Computed values

Formula & Space group & System & Theory & Result \\
\hline
YScCu$_2$Ga$_2$ (11$\bar{2}$0) & P$\bar{3}$m1, #164 & t$_{film}$ = 4.2 Å & r²SCAN & surface energy 1.58 J/m² \\
Hf$_4$Ru$_5$Zn & P4/mmm, #123 & neutral ruthenium-site vacancy (V$_\text{Ru}$) (14-fold site), relative to the pure elements, supercell of 40 atoms & GGA-PBEsol & formation energy 2.70 eV \\
ScAlN2 & - & (001) film, about 8 Å thick ({100} on the underlying cubic axes) & HLE17 & electron affinity 2.89 eV \\
CaMgP$_2$Se$_6$ & R3, #146 & two-dimensional structure, 2-layer-thick film & MGGAC & hole mass (harmonic mean over directions) 0.981 m_e \\